Computed values

With DFT (LDA), we obtain for a (100)-oriented surface of orthorhombic As1 P1 Ta2 [No. 44] (10.1 Å film) an electronic density of states near the Fermi level (within about 0.2 eV) of 0.456 states/eV per atom.

With DFT (LDA), we obtain for fcc Au an electronic density of states near the Fermi level (within about 0.2 eV) of 0.296 states/eV per atom and an avg. Fermi velocity vF of 13.10 10⁵ m/s.

With revPBE, we obtain for a (111)-oriented surface of cubic Ti [No. 225] (14.2 Å film) an electronic density of states near the Fermi level (within about 0.2 eV) of 1.878 states/eV per atom.

With DFT (PBEsol), we obtain for MnNi4 [I4/mmm] (remark: doubtful) an electronic density of states near the Fermi level (within about 0.2 eV) of 1.776 states/eV per atom.

With DFT (PBEsol), we obtain for a (110)-oriented surface of tetragonal C4 Hf3 Ti1 [No. 123] (9.1 Å film) an electronic density of states near the Fermi level (within about 0.2 eV) of 0.176 states/eV per atom.

With PW91, we obtain for MgAg2 [Cmcm] an electronic density of states near the Fermi level (within about 0.2 eV) of 0.324 states/eV per atom.

Calculations on the (100) surface of SnPb2CGe2 [I-4m2] (8.3 Å film) with rev-vdW-DF2 (remark: doubtful) yield an electronic density of states near the Fermi level (within about 0.2 eV) of 0.294 states/eV per atom.

Calculations on the (10-10) surface of V2AlC MAX phase [P63/mmc] (7.6 Å film) with DFT (PBE) yield an electronic density of states near the Fermi level (within about 0.2 eV) of 0.917 states/eV per atom.